r2SCAN+rVV10 run on hydroxylated α-cristobalite SiO₂(101) (single silanols, 4.9 OH/nm²), band of the Si-O stretch of OH bonded to Si (2 modes per cell) at the reacting site before the step Hf-O-H* + GaMe3 → Hf-O-GaMe2* + CH4 (earlier: HfCl4 binds at O-H and loses Cl as HCl, then H2O replaces the grafted group's Cl with OH, releasing HCl (three times)), 1.6 nm² cell finished: bond length averaged over the stretching bonds = 1.615 Å, Cartesian harmonic force constant k coupling the two atoms along their bond = 28.1 eV/Å², weight of the assigned motion in the band = 68 %